We ran DFT (LDA) on double perovskite Sr2AlNbO6 and found that its mean clamped-ion dielectric constant is 4.642, its orientationally averaged refractive index in the long-wavelength limit is 2.155 and its birefringence (n_e − n_o) is 0.000.
We ran DFT-PBEsol on BaLa2ZnSe5 [I4/mcm] (remark: doubtful) and found that its mean clamped-ion dielectric constant is 8.473 and its orientationally averaged refractive index in the long-wavelength limit is 2.911.
When Cs2PdO2 [Cmc21, No. 36] is calculated with DFT-PBEsol (remark: doubtful), the mean clamped-ion dielectric constant is 5.583 and the orientationally averaged refractive index in the long-wavelength limit is 2.363.
We ran DFT-PBEsol on Pb4CdSTe4 [R-3m, No. 166] (remark: doubtful) and found that its mean clamped-ion dielectric constant is 25.69, its directionally averaged lattice thermal conductivity κ_L at 300 K is 0.975 W/m·K, its in-plane (⊥ c) lattice thermal conductivity at 300 K is 0.925 W/m·K, its κ_L along the c axis at 300 K is 1.074 W/m·K, its Tr(κ_L)/3 at 300 K with zero isotopic mass variance is 0.976 W/m·K and its orientationally averaged refractive index in the long-wavelength limit is 5.068.
We ran r²SCAN+D4 on BaCa2I6 [P-31m, No. 162] and found that its mean clamped-ion dielectric constant is 3.354, its orientationally averaged refractive index in the long-wavelength limit is 1.831 and its birefringence (n_e − n_o) is -0.017.
We ran DFT (LDA) on Rb2LiIrBr6 [P-3m1, No. 164] and found that its mean clamped-ion dielectric constant is 3.624, its orientationally averaged refractive index in the long-wavelength limit is 1.904 and its birefringence (n_e − n_o) is -0.011.
When RbBrF6 [R-3m, No. 166] is calculated with DFT (LDA), the mean clamped-ion dielectric constant is 2.414, the orientationally averaged refractive index in the long-wavelength limit is 1.554 and the birefringence (n_e − n_o) is 0.033.
We ran SOGGA11 on Na3WO3F3 [R3, No. 146] (-1.2% uniaxial strain along [0001]) and found that its mean clamped-ion dielectric constant is 2.269, its orientationally averaged refractive index in the long-wavelength limit is 1.506 and its birefringence (n_e − n_o) is -0.071.
When K2AcScSe4 [P2/m, No. 10] is calculated with DFT-r2SCAN, the mean clamped-ion dielectric constant is 5.135 and the orientationally averaged refractive index in the long-wavelength limit is 2.266.
When Ba2H2AtCl [P4mm] is calculated with DFT-r2SCAN, the mean clamped-ion dielectric constant is 3.773, the orientationally averaged refractive index in the long-wavelength limit is 1.942 and the birefringence (n_e − n_o) is -0.032.
When BiInO3 [Pnma, No. 62] is calculated with DFT-r2SCAN, the mean clamped-ion dielectric constant is 5.698 and the orientationally averaged refractive index in the long-wavelength limit is 2.387.
When LaYMo2N6 [Amm2, No. 38] (-2.25% biaxial strain in the (010) plane, other dimensions held) is calculated with DFT-r2SCAN (remark: doubtful), the mean clamped-ion dielectric constant is 8.812 and the orientationally averaged refractive index in the long-wavelength limit is 2.968.
When YScO4 [Cm, No. 8] (-1% biaxial strain in the (010) plane) is calculated with r²SCAN+D3(BJ)-ATM, the mean clamped-ion dielectric constant is 4.204 and the orientationally averaged refractive index in the long-wavelength limit is 2.050.
When B3Al4P3As4 [R3m, No. 160] is calculated with DFT-PBEsol (remark: doubtful), the mean clamped-ion dielectric constant is 10.43, the directionally averaged lattice thermal conductivity κ_L at 300 K is 24.40 W/m·K, the in-plane (⊥ c) lattice thermal conductivity at 300 K is 30.66 W/m·K, the κ_L along the c axis at 300 K is 11.88 W/m·K, the Tr(κ_L)/3 at 300 K with zero isotopic mass variance is 24.57 W/m·K and the orientationally averaged refractive index in the long-wavelength limit is 3.230.
We ran DFT-r2SCAN on Zn2GeSe4 [I-42m] and found that its mean clamped-ion dielectric constant is 6.699 and its orientationally averaged refractive index in the long-wavelength limit is 2.588.
We ran r²SCAN+D3(BJ) on Ba3AsBr3 [Pm-3m, No. 221] (remark: doubtful) and found that its mean clamped-ion dielectric constant is 4.566 and its orientationally averaged refractive index in the long-wavelength limit is 2.137.
When RbLi2BiBr5Cl [P1, No. 1] is calculated with DFT-r2SCAN, the mean clamped-ion dielectric constant is 3.031 and the orientationally averaged refractive index in the long-wavelength limit is 1.741.
When FrAgCu2Se2 [C2/m, No. 12] is calculated with DFT-r2SCAN, the mean clamped-ion dielectric constant is 4.764 and the orientationally averaged refractive index in the long-wavelength limit is 2.183.
When ScKTe2 [P-3m1, No. 164] is calculated with DFT-PBEsol (remark: doubtful), the mean clamped-ion dielectric constant is 8.594, the directionally averaged lattice thermal conductivity κ_L at 300 K is 3.120 W/m·K, the in-plane (⊥ c) lattice thermal conductivity at 300 K is 3.544 W/m·K, the κ_L along the c axis at 300 K is 2.271 W/m·K, the Tr(κ_L)/3 at 300 K with zero isotopic mass variance is 3.179 W/m·K and the orientationally averaged refractive index in the long-wavelength limit is 2.932.
When Cs2ThBr6 [P-3m1] is calculated with DFT-PBEsol, the mean clamped-ion dielectric constant is 3.341 and the orientationally averaged refractive index in the long-wavelength limit is 1.828.
When Be2Si2AsP3 [C2] is calculated with DFT-r2SCAN, the mean clamped-ion dielectric constant is 8.941 and the orientationally averaged refractive index in the long-wavelength limit is 2.990.
When BaMg8As6 [R-3, No. 148] is calculated with DFT-PBEsol (remark: doubtful), the mean clamped-ion dielectric constant is 10.79 and the orientationally averaged refractive index in the long-wavelength limit is 3.284.
We ran DFT-PBEsol on Mg2Si2P3Sb [C2, No. 5] (on the lattice of Mg2Si2P3As) (remark: doubtful) and found that its mean clamped-ion dielectric constant is 10.34 and its orientationally averaged refractive index in the long-wavelength limit is 3.215.
When CsKLi2Te2 [P4mm, No. 99] is calculated with r²SCAN+D3(BJ), the mean clamped-ion dielectric constant is 4.204, the orientationally averaged refractive index in the long-wavelength limit is 2.050 and the birefringence (n_e − n_o) is -0.071.